First-principles data

According to r2SCAN+U, LaUTiO6 [P-31c] has a site moments (U) of 0.90 μB.